Simulation summary

DFT-r2SCAN gives Y₂CuAgSe₄ (space group Pm) a ρ of 5.604 g/cm^3, a mean nearest-neighbor separation of 2.614 Å, an a of 6.657 Å, a unit cell dimension b of 4.140 Å, a c of 7.153 Å and a conventional-cell β of 90.00 degrees.
DFT-r2SCAN predicts that Mg₃CdHf₄Pt₆ (space group Pm) has a ρ of 13.14 g/cm^3, a mean nearest-neighbor separation of 2.716 Å, an a of 7.799 Å, a unit cell dimension b of 4.531 Å, a c of 7.864 Å and a conventional-cell β of 109.7 degrees.
DFT-HSE06 gives Cu₂Ga₆As₃PTe₄ (space group Fmm2) a ρ of 5.502 g/cm^3, a mean nearest-neighbor separation of 2.485 Å, an a of 8.188 Å, a unit cell dimension b of 8.189 Å, a c of 23.61 Å and an average bond length from As to its 4 closest atoms of 2.479 Å.
DFT-r2SCAN predicts that Sn₂SiGe (space group P6₃mc) has a ρ of 5.036 g/cm^3, a mean nearest-neighbor separation of 2.512 Å, an a of 4.284 Å, a c of 14.03 Å, an average bond length from Ge to its 4 closest atoms of 2.577 Å and an average bond length from Si to its 4 closest atoms of 2.562 Å.
DFT-PBEsol predicts that Mn₂Fe₄CoNi₂Pd₃ (space group Pmm2) has a ρ of 9.263 g/cm^3, a mean nearest-neighbor separation of 2.518 Å, an a of 2.668 Å, a unit cell dimension b of 3.462 Å, a c of 16.09 Å and an average bond length from Ni to its 12 closest atoms of 2.560 Å.
DFT-r2SCAN predicts that Fe₁₃Sn₃ (space group Pm-3m) has a ρ of 8.433 g/cm^3, a mean nearest-neighbor separation of 2.511 Å, an a of 5.973 Å and an average bond length from Sn to its 8 closest atoms of 2.642 Å.
DFT-r2SCAN gives Hf₃Nb₃Sn₂ (space group R-3) a ρ of 10.88 g/cm^3, a mean nearest-neighbor separation of 2.713 Å, an a of 7.677 Å, a c of 18.87 Å and an average bond length from Sn to its 12 closest atoms of 3.040 Å.
DFT-r2SCAN gives LaCe3Pt16In4 (space group P-43m) a ρ of 15.41 g/cm^3, a mean nearest-neighbor separation of 2.834 Å, an a of 7.642 Å, an average bond length from Ce to its 16 closest atoms of 3.195 Å and an average bond length from La to its 16 closest atoms of 3.233 Å.
DFT-r2SCAN predicts that Ir6Te3S (space group R3) has a ρ of 13.65 g/cm^3, a mean nearest-neighbor separation of 2.485 Å, an a of 6.475 Å, a c of 15.76 Å, an average bond length from Te to its 6 closest atoms of 2.634 Å and an average bond length from S to its 6 closest atoms of 2.454 Å.
DFT-r2SCAN predicts that HfIrCoIn (space group Imm2) has a ρ of 13.88 g/cm^3, a mean nearest-neighbor separation of 2.765 Å and an average bond length from In to its 8 closest atoms of 2.766 Å.
DFT-r2SCAN predicts that Hf₃TiPt₆Ni₆ (space group Fmm2) has a ρ of 15.46 g/cm^3, a mean nearest-neighbor separation of 2.652 Å, an a of 7.640 Å, a unit cell dimension b of 7.750 Å, a c of 15.28 Å and an average bond length from Ti to its 12 closest atoms of 2.685 Å.
DFT-HSE06 gives Hg₂GeSiP₄ (space group I-4) a ρ of 5.989 g/cm^3, a mean nearest-neighbor separation of 2.340 Å, an a of 5.683 Å, a c of 10.75 Å and an average bond length from Hg to its 4 closest atoms of 2.552 Å.